We ran DFT (LDA) on a (100) thin film of Ca1 N2 (about 9 Å thick, with Mg for the outermost Ca) and found that its average DOS within approximately ±0.2 eV of the Fermi level is 0.525 states/eV per atom.
When a (10-10) thin film of Zr (about 11 Å thick, with Nb for the outermost Zr) is calculated with DFT (PBEsol), the avg. NN distance r_NN is 2.901 Å, the thickness between the outermost atoms is 8.010 Å and the nearest-neighbour distance from a substitution site to the rest of the slab is 2.825 Å.